DFT results

In1 Li2 Pt1 (No. 216) was studied in DFT-r2SCAN, where its calculated VBM–CBM gap equals 0.00 eV.

Within DFT (LDA), K1 P2 Rh2 (No. 139) is found to have a density ρ of 5.46 g/cc and a total DOS at the Fermi energy of 0.27 per eV per atom.

RhIrSn (Pnma) was studied in DFT-r2SCAN (remark: the magnetic order is undecided), where its maximum magnetic moment on an individual atom equals 0.08 Bohr magnetons, its μ_0M_s equals 0.02 T, its Fermi-level spin polarization magnitude equals 10 % and its E(lowest non-FM order) − E(FM) equals 1 meV per magnetic atom.

Within DFT-r2SCAN, Cl3 K2 Tl1 (No. 123) is found to have an electronic part of the relative permittivity at the r²SCAN level of 3.23.